r2SCAN gives an O dangling bond (single Si back-bond) near SiO$_{2}$ on Si(001), model no. 3 (5.3 Å into the amorphous SiO2 from interface 1, total charge +1, reaction: O-H + H on an anion → bare O + H2) (remark: one path at one site in one model; only H's modes are counted; not checked against measurements) a zero-point energy contribution to the forward reaction barrier for hydrogen (¹H) of -0.259 eV, a zero-point energy correction to the forward activation energy, with deuterium of -0.183 eV, a ΔZPE of the reverse barrier with hydrogen of -0.028 eV, a ΔZPE of the reverse barrier with deuterium of -0.020 eV, a ΔZPE of reaction for H of -0.231 eV and a zero-point energy correction to the reaction energy, with deuterium of -0.163 eV.